First-principles data

compound  symmetry  functional  result
Ir2Ga  P2/m, no. 10  r2SCAN  Fermi-level DOS including spin-orbit effects 0.50 per eV per atom
CsBa2I5  Immm, no. 71  r2SCAN+rVV10 shifted to the HSE06 gap  absorption threshold for vertical transitions at α = 1 μm⁻¹ 4.45 eV; calculated onset–gap separation (E_onset − E_gap) 0.38 eV; absorption threshold for vertical transitions at α = 10 μm⁻¹ 5.18 eV; α_direct at λ = 589 nm 0.00 per μm; theoretical maximum power conversion efficiency of a 0.5 μm thick solar cell from direct absorption 0.0 %
Mo5Re24  I-43m, no. 217  r2SCAN  absorption cross section per unit volume of a small sphere in water from 400 to 700 nm 8.7 μm²/μm³; absorption cross section per unit volume of a small sphere in water from 700 to 1350 nm 2.9 μm²/μm³
BaSrCu4Si2  P-6m2, no. 187  r2SCAN  mean net atomic charge of Ba from Bader analysis 1.14 e; mean net atomic charge of Sr from Bader analysis 1.35 e; mean net atomic charge of Cu from Bader analysis -0.37 e; mean net atomic charge of Si from Bader analysis -0.50 e
Zr7Ag  Fm-3m, no. 225  r2SCAN  unscreened plasma frequency 4.23 eV; root mean square (RMS) electron velocity on the Fermi surface 2.91 ×10⁵ m/s; product of resistivity and mean free path 8.84 ×10⁻¹⁶ Ω m²
C26H22Cu3N8O10  P-1, no. 2  r2SCAN+rVV10  stiffness matrix element C11 72.0 GPa; stiffness matrix element C12 34.8 GPa; stiffness matrix element C13 28.1 GPa; stiffness matrix element C22 44.1 GPa; stiffness matrix element C23 21.8 GPa; stiffness matrix element C33 26.5 GPa
BaSrSb2As2  Pm, no. 6  r2SCAN+rVV10  absorption cross section per unit volume of a small sphere in water from 400 to 700 nm 16 μm²/μm³; absorption cross section per unit volume of a small sphere in water from 700 to 1350 nm 3.9 μm²/μm³
RbAgMnCl5  C2/c, no. 15  r2SCAN+U+rVV10  effective mass of electrons 1.30 m_0